Calculations on CaSnSe2F (P4/nmm) with r2SCAN+rVV10 yield an orbital-resolved DOS at EF for Ca 3d (eV⁻¹ per Ca atom) of 0.007, an orbital-resolved DOS at EF for Sn 5s (eV⁻¹ per Sn atom) of 0.15, an orbital-resolved DOS at EF for Sn 5p (eV⁻¹ per Sn atom) of 0.12, an orbital-resolved DOS at EF for Se 4p (eV⁻¹ per Se atom) of 0.14 and an orbital-resolved DOS at EF for F 2p (eV⁻¹ per F atom) of 0.002.
Calculations on Zr10CoSb5 (I422) with r2SCAN yield a net magnetization of 0.10 μB per atom.
Calculations on Zr₄RhCd (P4/mmm) with r2SCAN yield an average atomic basin volume of zirconium from Bader analysis of 19.1 Å³, an average atomic basin volume of rhodium from Bader analysis of 23.5 Å³ and an average atomic basin volume of cadmium from Bader analysis of 25.7 Å³.
With r2SCAN + SOC, we obtain for Y₂FeIr₄P₃ (P-4m2) a magneto-crystalline anisotropy energy density K_MCA of 0.62 MJ/m³ and a magnetic anisotropy energy (MAE) of 0.62 meV per magnetic atom.